Crystal & Space group & Case & Method & Remark & Result \\
\hline
(0 1 0) SrF2 surface & Pnma & 3.8 Å thick layer & DFT-LDA & - & calculated band gap Eg 6.9 eV \\
InAs & - & Ge_As center, 1/16 substitution & GGA-PBEsol & doubtful: it includes the strain energy of another functional's geometry & energy of substitution 1.1 eV \\
ordered Hf0.5Ti0.5N & P4/mmm & C_N center (next to 4 Hf and 2 Ti), biaxial ε∥ = +2% on (001), doping level 1/16 & PET-OMat-S (machine-learned potential) & - & energy of substitution 1.5 eV \\
(1 1 0) Fe3Si surface & Fm-3m & 7.9 Å thick layer & GGA-PBE & - & magnetic moment per atom 1.5 μ_B/atom \\